First-principles data

| Crystal | Space group | System | Method | Remark | Result |
|---|---|---|---|---|---|
| CHCCHC on (010)-oriented NiSi with a mixed Ni/Si terminating layer (crystal axes chosen so that b < a < c) | - | - | rev-vdW-DF2 | the surface itself rearranges | net Bader charge on the adsorbate -2.51 e; work function change on adsorption (one adsorbate per 1.16 nm²) -0.32 eV; highest harmonic wavenumber of the adsorbate 3018 cm-1 |
| H-terminated Si(100)-(2×1), one H per dimer atom | - | etch step (*Si)2(*SiH)SiCl + HCl(g) → (*Si)2SiCl2 + *SiH2 (HCl breaking the Si-Si dimer bond), periodic surface cell, 1.18 nm² in area | ωB97M-V//r2SCAN+rVV10 | not checked against measurements | reaction energy (from the separated reactants to the product) -0.90 eV |
| a-InGaZnO$_{4}$ | - | Ga atom (bonded to 4 O; 3.42 Å from the defect) at an O vacancy holding one H (charge -1; as H on metal; the missing O was bonded to 1 In and 3 Zn; nearest metals In at 1.4 Å, Zn at 2.2 Å, Zn at 2.4 Å, Zn at 3.0 Å and In at 3.2 Å) | LAK on r2SCAN geometries | such values missed their lab check; a learned potential made the glass; metals trap two of the electrons, and in HSE06 such forms are almost never as stable as charge +1; includes a lasting rearrangement of the glass | quadrupole coupling C_Q of ⁷¹Ga 9.5 MHz |
| β-Ga$_{2}$O$_{3}$ | - | vacancy on O's site, fourfold-coordinated O site, neutral, defect concentration 1×10²⁰ cm⁻³ | r2SCAN + T-matrix and Boltzmann transport | this method missed its lab check; the longest shear waves are probably too slow; a lower structure may have been missed; this charge state may not be the stable one | mean phonon-defect scattering rate (1 THz) 0.67 ns⁻¹ |
| amorphous In-Ga oxide (In:Ga = 1:1) | - | O atom (neighbours Ga at 1.88 Å (which has 4 O), In at 2.22 Å (5 O), In at 2.23 Å (6 O), In at 2.37 Å (6 O); 3.46 Å from the defect) at an O vacancy (charge +1; the missing O was bonded to 2 In and 1 Ga; nearest metals In at 1.9 Å, In at 2.0 Å, Ga at 2.3 Å, Ga at 3.6 Å and Ga at 3.6 Å) | DFT (r2SCAN) | a learned potential made the glass; this form is never the stable one in HSE06 | net s spin on the atom (in its PAW sphere) 0.005 electrons; net p spin on the atom (in its PAW sphere) 0.041 electrons |
| α-cristobalite SiO$_{2}$(101) with 4.9 single Si-OH groups per nm² | - | reaction O-ZrCl3* + NH3 → O-ZrCl2(NH2)* + HCl (co-reactant's ligand exchange; following O-H* + ZrCl4 → O-ZrCl3* + HCl; the grafted Zr is bonded to one O and one OH of the surface), slab model with a 1.63 nm² lateral cell | transition-state theory on HSE06-D3(BJ)//r2SCAN+rVV10 | r2SCAN+rVV10 missed its lab check on barriers; the products lie above the transition state | log10 of the rate of crossing the barrier in s⁻¹ (from the gas at 1 Torr, per free site, 300 °C) -2.6; log10 of the rate of crossing the barrier in s⁻¹ (from the gas at 1 Torr, per free site, 400 °C) -1.7; log10 of the rate constant of crossing the barrier in s⁻¹ (from the adsorbed state, 100 °C) -9.0; log10 of the rate constant of crossing the barrier in s⁻¹ (from the adsorbed state, 200 °C) -4.3; log10 of the rate constant of crossing the barrier in s⁻¹ (from the adsorbed state, 300 °C) -1.2; log10 of the rate constant of crossing the barrier in s⁻¹ (from the adsorbed state, 400 °C) 1.0 |
| bulk crystalline MgCl$_{2}$ | R-3m | etch reaction MgCl2(s) + Hacnac(g) → MgCl(acnac)(g) + HCl(g) (acnac = 4-iminopent-2-en-2-olate) | rev-vdW-DF2//r2SCAN+rVV10 | only r2SCAN+rVV10 has a lab check's verdict | overall reaction energy per atom removed 2.00 eV |
| polar orthorhombic (Pca21) ZrO2 with Ba on 3.12% of the cation sites and compensating vacancies on 1.56% of the O sites | - | (001) film at 0% biaxial strain, one quasi-random Zr31BaO63 cell, single domain, axis 1 the long one and 3 along the polarization as counted from fluorite | r2SCAN+rVV10 | - | clamped-ion piezoelectric constant e33 0.61 C/m²; internal-strain part of the piezoelectric constant e33 -2.22 C/m²; clamped-ion elastic constant C33 407 GPa |